Within r2SCAN+rVV10 + harmonic transition-state theory on rescaled r2SCAN geometries and vibrations, boron interstitial migration in WC (tungsten carbide) (space group #187) (on the way B takes a site of C and pushes that atom out, in the fastest direction, within the (001) plane, under 1 bar each of B2H6 and H2, as if the solution stayed dilute and no compound formed) (remark: not checked against measurements; a lower path may have been missed; beyond the dilute limit, so only a formal value) is found to have a log₁₀ of the permeability Φ (atoms m⁻¹ s⁻¹) at 400 °C of -11.4 and a log₁₀ of the permeability Φ (atoms m⁻¹ s⁻¹) at 800 °C of 3.3. Within PBEsol + harmonic transition-state theory on rescaled r2SCAN geometries and vibrations, phosphorus interstitial migration in TiN (titanium nitride) (space group #225) (at rest P takes a site of N and pushes that atom out, under 1 bar each of PH3 and H2, as if the solution stayed dilute and no compound formed) (remark: not checked against measurements; the small cell strains the interstitial, raising its energy; the small cell strains the saddle, raising its energy; a lower path may have been missed) is found to have a log₁₀ of the permeability Φ (atoms m⁻¹ s⁻¹) at 100 °C of -110.4, a log₁₀ of the permeability Φ (atoms m⁻¹ s⁻¹) at 400 °C of -50.8 and a log₁₀ of the permeability Φ (atoms m⁻¹ s⁻¹) at 800 °C of -23.1. Oxygen interstitial migration in W<sub>2</sub>C (ditungsten carbide) (space group #162) (in the fastest direction, within the (001) plane, under 1 bar each of H2O and H2, as if the solution stayed dilute and no compound formed) was studied in RPBE + harmonic transition-state theory on rescaled r2SCAN geometries and vibrations (remark: not checked against measurements), where its log₁₀ of the permeability Φ (atoms m⁻¹ s⁻¹) at 100 °C equals -24.1, its log₁₀ of the permeability Φ (atoms m⁻¹ s⁻¹) at 400 °C equals -4.6 and its log₁₀ of the permeability Φ (atoms m⁻¹ s⁻¹) at 800 °C equals 4.6. Within RPBE + harmonic transition-state theory on rescaled r2SCAN geometries and vibrations, iodine interstitial migration in Al<sub>3</sub>Ni<sub>2</sub> (space group #164) (at rest I takes a site of Al and pushes that atom out, in the fastest direction, along [001], under 1 bar of I2, as if the solution stayed dilute and no compound formed) (remark: not checked against measurements; the lowest interstitial has a host atom off its site, which may take a high barrier to reach; in the undisturbed crystal it would dissolve less, bind to vacancies much more strongly and perhaps move faster; one saddle of the network is mostly a move of host atoms, with an assumed prefactor; reaching this path from the most stable site may cost more) is found to have a log₁₀ of the permeability Φ (atoms m⁻¹ s⁻¹) at 100 °C of -57.6, a log₁₀ of the permeability Φ (atoms m⁻¹ s⁻¹) at 400 °C of -24.1 and a log₁₀ of the permeability Φ (atoms m⁻¹ s⁻¹) at 800 °C of -8.6. Within r2SCAN + harmonic transition-state theory, phosphorus interstitial migration in Pt (platinum) (space group #225) (under 1 bar of P2, as if the solution stayed dilute and no compound formed) (remark: not checked against measurements; run without spin, though r2SCAN would give the crystal moments; the small cell strains the saddle, raising its energy; beyond the dilute limit, so only a formal value) is found to have a log₁₀ of the permeability Φ (atoms m⁻¹ s⁻¹) at 100 °C of 8.1 and a log₁₀ of the permeability Φ (atoms m⁻¹ s⁻¹) at 400 °C of 12.4. Phosphorus interstitial migration in Ta (tantalum) (space group #229) (under 1 bar each of PH3 and H2, as if the solution stayed dilute and no compound formed) was studied in RPBE + harmonic transition-state theory on rescaled r2SCAN geometries and vibrations (remark: not checked against measurements), where its log₁₀ of the permeability Φ (atoms m⁻¹ s⁻¹) at 100 °C equals 5.4 and its log₁₀ of the permeability Φ (atoms m⁻¹ s⁻¹) at 400 °C equals 13.4. Within RPBE + harmonic transition-state theory on rescaled r2SCAN geometries and vibrations, O migration by the interstitial mechanism in Ti2CN (space group I41/amd) (at rest O takes a site of N and pushes that atom out, in the fastest direction, along [001], under 1 bar of O2, as if the solution stayed dilute and no compound formed) (remark: not checked against measurements; the lowest interstitial has a host atom off its site, which may take a high barrier to reach; in the undisturbed crystal it would dissolve less, bind to vacancies much more strongly and perhaps move faster; reaching this path from the most stable site may cost more) is found to have a log₁₀ of the permeability Φ (atoms m⁻¹ s⁻¹) at 100 °C of -20.9, a log₁₀ of the permeability Φ (atoms m⁻¹ s⁻¹) at 400 °C of -3.8 and a log₁₀ of the permeability Φ (atoms m⁻¹ s⁻¹) at 800 °C of 4.1. Within PBEsol + harmonic transition-state theory on rescaled r2SCAN geometries and vibrations, Br migration by the interstitial mechanism in RuAl (space group Pm-3m) (under 1 bar of Br2, as if the solution stayed dilute and no compound formed) (remark: not checked against measurements; the small cell strains the interstitial, raising its energy; the small cell strains the saddle, raising its energy) is found to have a log₁₀ of the permeability Φ (atoms m⁻¹ s⁻¹) at 100 °C of -85.2, a log₁₀ of the permeability Φ (atoms m⁻¹ s⁻¹) at 400 °C of -39.3 and a log₁₀ of the permeability Φ (atoms m⁻¹ s⁻¹) at 800 °C of -17.9.